Calculated properties

| Compound | Case | Functional | Remark | Result |
|---|---|---|---|---|
| amorphous In-Ga-Zn oxide (In:Ga:Zn = 1:3:2) | Ga atom (bonded to 5 O at 1.85 to 2.03 Å), defect-free, quenched sample 7 | HSE06 on r2SCAN geometries | such values missed their lab check; a learned potential made the glass | C_Q(⁷¹Ga) 5.4 MHz |
| a-InGaZnO₄ | Ga atom (bonded to 4 O; 3.42 Å from the defect) at an O vacancy holding two H (charge 0; as two H on metals; the missing O was bonded to 2 In, 1 Ga and 1 Zn; nearest metals In at 2.1 Å, Zn at 2.2 Å, Ga at 2.3 Å, In at 2.6 Å and Zn at 3.0 Å) | r²SCAN | such values missed their lab check; a learned potential made the glass | C_Q(⁷¹Ga) 26.1 MHz; electric-field-gradient (EFG) asymmetry η 0.87 |
| amorphous In-Ga-Zn oxide (In:Ga:Zn = 5:1:3) | Ga atom (bonded to 4 O; 3.18 Å from the defect) at an O vacancy holding one H (charge +1; as H on metal; the missing O was bonded to 1 Ga and 2 Zn; nearest metals Ga at 1.9 Å, Zn at 2.0 Å, Zn at 2.3 Å, In at 3.0 Å and Ga at 3.4 Å) | LAK on r2SCAN geometries | such values missed their lab check; a learned potential made the glass | C_Q(⁷¹Ga) -12.4 MHz |
| non-crystalline In–Ga–Zn oxide with [In]:[Ga]:[Zn] = 2:2:1 | Ga atom (bonded to 6 O at 1.87 to 2.05 Å), quenched, defect-free, sample ID 5 | r2SCAN with semicore states | such values missed their lab check; a learned potential made the glass | C_Q(⁷¹Ga) -19.0 MHz |
| amorphous Ga2O3 | Ga atom (bonded to 4 O; 3.79 Å from the defect) at interstitial H (charge +1; as a hydroxyl; nearest metals Ga at 2.5 Å, Ga at 2.6 Å, Ga at 2.6 Å, Ga at 3.2 Å and Ga at 3.3 Å) | r²SCAN | such values missed their lab check; a learned potential made the glass | C_Q(⁷¹Ga) 14.1 MHz; electric-field-gradient (EFG) asymmetry η 0.78 |
| non-crystalline In–Ga–Zn oxide with [In]:[Ga]:[Zn] = 1:1:4 | Ga atom (bonded to 4 O at 1.79 to 1.91 Å), quenched, defect-free, sample ID 4 | r²SCAN | such values missed their lab check; a learned potential made the glass | C_Q(⁷¹Ga) 18.8 MHz; electric-field-gradient (EFG) asymmetry η 0.87 |
| non-crystalline In–Ga–Zn oxide with [In]:[Ga]:[Zn] = 1:1:2 | Ga atom (bonded to 4 O at 1.83 to 1.90 Å) (the higher in coupling of 2 such), quenched, defect-free, sample ID 5 | HSE06 on r2SCAN geometries | such values missed their lab check; a learned potential made the glass; the sign means little, as η is near 1 | C_Q(⁷¹Ga) 11.3 MHz |
| amorphous In-Ga-Zn oxide (In:Ga:Zn = 3:1:2) | Ga atom (bonded to 4 O; 3.75 Å from the defect) at interstitial H (charge -1; as H on metal; nearest metals In at 1.7 Å, In at 3.1 Å, In at 3.3 Å, Ga at 3.6 Å and Zn at 3.7 Å) | LAK on r2SCAN geometries | such values missed their lab check; a learned potential made the glass; usually not the lowest form at this charge | C_Q(⁷¹Ga) 10.1 MHz |
| non-crystalline In–Ga–Zn oxide with [In]:[Ga]:[Zn] = 4:2:3 | Ga atom (bonded to 4 O; 3.58 Å from the defect) at interstitial H (charge -1; as a hydroxyl; nearest metals Zn at 2.3 Å, Zn at 2.3 Å, Zn at 2.5 Å, In at 2.7 Å and In at 3.1 Å) | HSE06 on r2SCAN geometries | such values missed their lab check; a learned potential made the glass; it may ionize in a larger cell; metals trap two of the electrons, and in HSE06 such forms are almost never as stable as charge +1; the sign means little, as η is near 1 | C_Q(⁷¹Ga) 15.9 MHz |
| amorphous In-Ga-Zn oxide (In:Ga:Zn = 2:1:1) | Ga atom (with a share of the trapped electrons; neighbours O at 1.86 and 1.90 Å; H at 1.99 Å; nearest metal Ga at 2.48 Å; 1.99 Å from the defect) at an O vacancy holding one H (charge -1; as H on metal; the missing O was bonded to 1 In, 1 Ga and 1 Zn; nearest metals Zn at 1.9 Å, In at 2.2 Å, Ga at 2.4 Å, Ga at 3.0 Å and Ga at 3.4 Å) | r²SCAN | such values missed their lab check; a learned potential made the glass; metals trap two of the electrons, and in HSE06 such forms are almost never as stable as charge +1; includes a lasting rearrangement of the glass | C_Q(⁷¹Ga) 38.8 MHz; electric-field-gradient (EFG) asymmetry η 0.79 |